First-principles data

r²SCAN run on Ir₃Si₄ (Pnma) finished: bulk modulus B = 217 GPa